Simulation summary

* the reaction CH3F* → CH3* + F* on Si/Ti-terminated C54-TiSi2(131) (axes a < b < c): rev-vdW-DF2 (remark: a structure isn't fully relaxed) breaking C-F bond distance at the TS 2.01 Å, absolute value of the transition-state imaginary frequency, frozen slab 270 cm⁻¹, Bader charge on the adsorbate in the transition state (net) -0.42 e, ΔE_ZPE‡ for the forward reaction -0.14 eV